Simulation summary

r2SCAN gives the (11-20) intermetallic Ti2TaMo3 surface [P3m1, #156] (9.1-Å-thick slab) a work function of 4.63 eV.

WC predicts that a (110)-oriented slab of intermetallic Zr3Fe2Cu (about 9 Å thick, with zinc in place of the outermost copper) has a work function of 3.52 eV.